AlSnS2 (space group I4/mcm) by LDA → atomic volume 22.5 Å^3/atom
monoclinic BaSr4SnS6 (space group C2/m, #12) by r²SCAN → atomic volume 28.2 Å^3/atom
monoclinic AlIn7P2Sb6 (space group Pm, #6) by r²SCAN → atomic volume 32.0 Å^3/atom
tetragonal WPt3Ag2 (space group P4/mmm, #123) by r²SCAN → atomic volume 16.0 Å^3/atom